Calculated properties

formula, space group, system, functional, remark, result
LiAgGa2S4, I-42m, +2.4% biaxial strain in the (001) plane, PBEsol+D3, -, hole conductivity effective mass (directional harmonic mean) 0.597 m_0
Mn2AsPSe6, -, ultrathin sheet, GGA-PBEsol, doubtful, WF 4.69 eV